Simulation summary

Calculations on CoMn2O4 (cobalt manganite) (Cmcm) with a learned potential, which relaxed it where DFT didn't yield a volume, as a learned potential alone relaxes it of 9.51 Å³ per atom, a formation energy, as a learned potential alone relaxes it of -1.741 eV per atom and an energy above rivals, as a learned potential alone relaxes it of 128 meV per atom.
With a learned potential, which relaxed it where DFT didn't, we obtain for CsPd3InPb4 (P6/mmm) a volume, as a learned potential alone relaxes it of 27.02 Å³ per atom, a formation energy, as a learned potential alone relaxes it of -0.296 eV per atom and an energy above rivals, as a learned potential alone relaxes it of 76 meV per atom.
With a learned potential, which relaxed it where DFT didn't, we obtain for NiPtO6H6 (P1) a volume, as a learned potential alone relaxes it of 7.27 Å³ per atom, a formation energy, as a learned potential alone relaxes it of -1.045 eV per atom and an energy above rivals, as a learned potential alone relaxes it of -13 meV per atom.
Calculations on HfOCl (Pmmn) with the learned potential PET-MAD, at its own relaxed structure and not DFT's yield a volume, as a learned potential alone relaxes it of 19.11 Å³ per atom, a formation energy, as a learned potential alone relaxes it of -2.593 eV per atom and an energy above rivals, as a learned potential alone relaxes it of 226 meV per atom.